Simulation summary

Task: estimate the r2SCANh result for La8Ga16O35S [Cm].
Answer: formation enthalpy -2.57 eV atom⁻¹